DFT-LDA run on Ge2ZnO3 in P4mm finished: hole mass (harmonic mean over directions) = 0.871 m_e
GGA-PBEsol run on K3TaNb2O9 in P4mm, +3% shear strain between [110] and [001] (remark: doubtful: the cells may differ in a second way, such as a distortion that only some of them made, so their differences needn't come from the stated change) finished: hole mass (harmonic mean over directions) = 1.633 m_e, energy relative to the unstrained cell = 2.031 meV/atom
GGA-PBE run on cotunnite (lead dichloride) finished: hole mass (harmonic mean over directions) = 2.421 m_e
TASK run on rock-salt MgS in Fm-3m, +2.25% biaxial strain in the (111) plane finished: hole mass (harmonic mean over directions) = 0.577 m_e
GGA-PBE run on Ge2HfTiO6 in P4/mmm (remark: doubtful) finished: hole mass (harmonic mean over directions) = 1.636 m_e
GGA-PBEsol run on Na2SeO in P31m finished: hole mass (harmonic mean over directions) = 2.131 m_e
GGA-PBE run on Cs2AgCrCl6 in P-3m1 finished: hole mass (harmonic mean over directions) = 3.457 m_e, shear modulus (Hill average) = 4.17 GPa, Young's modulus (Hill average) = 10.88 GPa, elastic constant C11 = 19.74 GPa, elastic constant C12 = 6.42 GPa, elastic constant C13 = 1.40 GPa
GGA-PBE run on Sc3C2I in P-3m1 (remark: doubtful: the gap is so narrow that the bands may be inverted) finished: hole mass (harmonic mean over directions) = 0.363 m_e
PBE+rVV10L run on fluorite hafnium dioxide finished: hole mass (harmonic mean over directions) = 0.718 m_e
TPSS run on CdZn2S3 in P3m1 finished: hole mass (harmonic mean over directions) = 0.523 m_e
GGA-PBE run on β-NaFeO2-type zinc germanium dinitride, +2.4% biaxial strain in the (010) plane finished: hole mass (harmonic mean over directions) = 0.428 m_e, energy relative to the unstrained cell = 13.47 meV/atom, mean in-plane stress, positive in tension = 7.634 GPa
GGA-PBEsol run on Al2B3N5 in C2, -1.5% biaxial strain in the (001) plane finished: hole mass (harmonic mean over directions) = 0.649 m_e, energy relative to the unstrained cell = 6.789 meV/atom, mean in-plane stress, positive in tension = -9.351 GPa
rVV10 run on SnGe4SeTe4 in R3m, -1.2% biaxial strain in the (0001) plane finished: hole mass (harmonic mean over directions) = 0.241 m_e, energy relative to the unstrained cell = 2.020 meV/atom, mean in-plane stress, positive in tension = -0.926 GPa
GGA-PBEsol run on alumotantite (aluminum orthotantalate), +1% biaxial strain in the (001) plane, other dimensions held finished: hole mass (harmonic mean over directions) = 1.469 m_e, energy relative to the unstrained cell = 3.224 meV/atom, mean in-plane stress, positive in tension = 5.580 GPa
GGA-PBEsol run on sodium trifluoromanganate (NaMnF3) in Pm-3m (remark: doubtful) finished: hole mass (harmonic mean over directions) = 2.632 m_e
MS2 run on La2FeHfS6 in Fm-3m finished: hole mass (harmonic mean over directions) = 2.549 m_e
GGA-PBE run on alpha-aluminum orthophosphate, -1% biaxial strain in the (0001) plane (remark: doubtful) finished: hole mass (harmonic mean over directions) = 3.983 m_e
GGA-PBEsol run on Mg3Al2N4 in C2/c, -1.2% uniaxial strain along [100] finished: hole mass (harmonic mean over directions) = 0.730 m_e, energy relative to the unstrained cell = 0.612 meV/atom, uniaxial stress, positive in tension = -1.480 GPa
DFT-LDA run on calcite-type nitrate of soda (remark: doubtful) finished: hole mass (harmonic mean over directions) = 6.240 m_e
GGA-PBE run on zinc metavanadate (ZnV2O6) in C2, +1.5% biaxial strain in the (001) plane finished: hole mass (harmonic mean over directions) = 2.338 m_e
GGA-PBEsol run on KNbO3 in Pm-3m, -0.8% uniaxial strain along [111] (remark: doubtful) finished: hole mass (harmonic mean over directions) = 1.476 m_e
GGA-PBEsol run on SrPbTi2O6 in P4/mmm, on the lattice of SrPbSn2O6 (remark: doubtful) finished: hole mass (harmonic mean over directions) = 1.593 m_e
GGA-PBE run on InAlB2N4 in R3m finished: hole mass (harmonic mean over directions) = 0.762 m_e
r²SCAN run on zinc-blende aluminum monophosphide finished: hole mass (harmonic mean over directions) = 0.365 m_e